{"compound": "MgPb2S3", "space_group": "Immm", "system": "(010) surface, 11.5 Å film", "method": "HSE06", "computed smallest direct gap [eV]": 2.192}
{"compound": "AuKRbP", "space_group": "P2₁/m, No. 11", "method": "HLE17", "computed widest gap near the Fermi level [eV]": 1.666, "computed gap between filled and empty levels [eV]": 1.666}
{"compound": "Cu₅AgCo", "space_group": "R3m, No. 160", "system": "(112̄0) surface plane, 6.5 Å thick film", "method": "r2SCAN", "remark": "doubtful", "density of states within about 0.2 eV of the Fermi level [states/eV per atom]": 0.396}
{"compound": "ZnBeS₂", "space_group": "P4̄m2, No. 115", "method": "GW (G₀W₀@HSE06)", "computed widest gap near the Fermi level [eV]": 4.498, "computed gap between filled and empty levels [eV]": 4.498}
{"compound": "Sn4S3Se4Te", "space_group": "Pm", "system": "neutral Sn-on-S antisite (site 3 of 3), 24-atom cell", "method": "r2SCAN+D3(BJ)", "mean outward shift of the defect site's first shell of neighbours [Å]": 0.066, "largest shift of a host atom [Å]": 0.584}
{"compound": "Zr2Ir6B", "space_group": "Fm-3m", "method": "r2SCAN", "density of states within about 0.2 eV of the Fermi level [states/eV per atom]": 0.372}
{"compound": "Pb₆MgS₇", "space_group": "C2/m, No. 12", "system": "(100) surface plane, 12.9 Å thick film", "method": "LDA", "computed band gap [eV]": 1.18}
{"compound": "NbOBrI2", "space_group": "C2", "method": "PBE0", "computed widest gap near the Fermi level [eV]": 2.522, "computed gap between filled and empty levels [eV]": 2.522}
{"compound": "TiZr₂HfS₈", "space_group": "Pm, No. 6", "system": "free-standing 2D crystal, 1L nanosheet", "method": "rVV10", "ionization energy [eV]": 6.43}
{"compound": "Cu₄TiMg", "space_group": "F4̄3m, No. 216", "system": "neutral V(Ti), 24 atoms per supercell", "method": "HSE06", "density of states within about 0.4 eV of the Fermi level [states/eV per atom]": 0.474}
{"compound": "In₂Rh₄LaCa", "space_group": "P6̄m2, No. 187", "system": "(112̄0) surface plane, 4.5 Å thick film", "method": "PBEsol", "surface energy [J/m2]": 1.19}
{"compound": "ScInAl", "space_group": "P-6m2", "method": "LDA", "density of states within about 0.2 eV of the Fermi level [states/eV per atom]": 0.442, "mean Fermi velocity [10⁵ m/s]": 4.850}
{"compound": "Mg2Pd3Sn2", "space_group": "R3m", "system": "Li substituting for Pd (site 2 of 3), 1 in 12", "method": "HSE06", "density of states within about 0.4 eV of the Fermi level [states/eV per atom]": 0.322}
{"compound": "Ti2W2C3", "space_group": "C2/m", "method": "r2SCAN", "density of states within about 0.2 eV of the Fermi level [states/eV per atom]": 0.329}
{"compound": "GeC", "space_group": "P3m1, No. 156", "system": "P(C) (site 4 of 5), on 1 of 15 sublattice sites", "method": "PBEsol", "computed widest gap near the Fermi level [eV]": 1.567, "computed gap between filled and empty levels [eV]": 0.000}
{"compound": "TaFePt2", "space_group": "I4/mmm", "method": "v2-sregTM", "computed band gap [eV]": 0.00}